With PET-OMat-S (machine-learned potential), we obtain for Co9 Nb1 Ta1 Ti1 in P4mm (+2% biaxial strain in (001), no Poisson relaxation) an elastic strain energy of 12.40 meV/atom and a direction-averaged in-plane stress σ_ip (positive for tension) of 7.710 GPa.

Calculations on Ni2 Re1 Zn1 in Pmmm with DFT (r2SCAN) yield a N(E) within ~0.2 eV of E_F of 0.760 states/eV per atom and a mean Fermi speed of 2.757 10⁵ m/s.

With PET-OMat-S (machine-learned potential), we obtain for Li3Mg3Ag2 in Amm2 (+1% biaxial strain in the (001) plane) a cell volume per atom of 18.8 Å3/atom.

Calculations on Li4HfCO6 in C2 with DFT (r2SCAN) yield a calculated electronic band gap of 5.03 eV.